{"compound": "Mo(N(CH3)2)4 adsorbed on Mo(110) precovered with 9.1 CO per nm²", "system": "1.75 nm² cell", "method": "optB88-vdW//rev-vdW-DF2", "remark": "the same calculation in rev-vdW-DF2 missed its lab check on clean surfaces; an adsorbed state may be short-lived; it binds differently on the clean surface", "ΔΔE_ads vs. clean surface (positive = weaker binding) [eV]": 0.95}